Task: estimate the HSE06 hybrid DFT result for a Co dopant on an Ir site (site 1 of 2) in orthorhombic Ir2Si (Pnma) (1 of 16 replaced).
Answer: density of states within about 0.4 eV of the Fermi level 0.337 states/eV per atom

Task: estimate the DFT (PBEsol) result for an In dopant on a Zn site in hexagonal Cr4ZnC2P (P-6m2) (1 of 4 replaced).
Answer: density of states within about 0.4 eV of the Fermi level 0.905 states/eV per atom, net spin moment of the cell 0.003 μB and largest spin moment on one atom 0.289 μB

Q: What does OFR2 give for an Ir dopant on a Ni site in cubic Ti2Ni (Fd-3m) (1 of 8 replaced)?
A: The density of states within about 0.4 eV of the Fermi level is 1.276 states/eV per atom.

Task: estimate the r2SCAN+rVV10 result for a Sb dopant on a Co site in L10 CoPt (1 of 16 replaced) (remark: doubtful: the cells may be in different spin or electronic states, so their differences needn't come from the stated change).
Answer: density of states within about 0.4 eV of the Fermi level 0.737 states/eV per atom and spin polarisation near the Fermi level -61.75 %

Q: What does r2SCAN meta-GGA give for a Sb dopant on a Ta site in trigonal TaNbSi3C5 (P3m1) (1 of 4 replaced)?
A: The density of states within about 0.4 eV of the Fermi level is 0.281 states/eV per atom.

Q: What does DFT (PBEsol) give for an In dopant on a Zn site in rhombohedral Zn2SbNi3O8 (R-3m) (1 of 4 replaced) (remark: not the ground state)?
A: The density of states within about 0.4 eV of the Fermi level is 0.229 states/eV per atom, the spin polarisation near the Fermi level is 54.21 %, the net spin moment of the cell is 11 μB and the largest spin moment on one atom is 1.427 μB.

Q: What does TM give for a Cd dopant on an Al site (8-fold site) in tetragonal NbCo2Al3 (P4/mmm) (1 of 12 replaced)?
A: The density of states within about 0.4 eV of the Fermi level is 0.510 states/eV per atom.

Task: estimate the DFT-LDA result for a neutral native Y interstitial in tetragonal Y5InSe4 (I4/m) (30-site supercell).
Answer: density of states within about 0.4 eV of the Fermi level 0.447 states/eV per atom

Q: What does DFT (PBEsol) give for a neutral vacancy on the Nb sublattice (site 2 of 4) in tetragonal Nb7Mo (P4/mmm) (32-site supercell)?
A: The density of states within about 0.4 eV of the Fermi level is 1.203 states/eV per atom.

Q: What does DFT (PBEsol) give for monoclinic ordered Sb3Te1.5Se0.5 (Pm)?
A: The density of states within about 0.4 eV of the Fermi level is 0.462 states/eV per atom and the energy of mixing from Sb3Te2 and Sb3Se2 in the R-3m structure is 4.812 meV/atom.

Q: What does HSE06 hybrid DFT give for a Zn dopant on a Si site (4-fold site) in orthorhombic La2TiRh4Si3 (C222) (1 of 9 replaced)?
A: The density of states within about 0.4 eV of the Fermi level is 0.496 states/eV per atom.

Task: estimate the DFT (PBEsol) result for a Cu dopant on a Co site in hexagonal SrCo3Ge2 (P6/mmm) (1 of 18 replaced).
Answer: density of states within about 0.4 eV of the Fermi level 0.884 states/eV per atom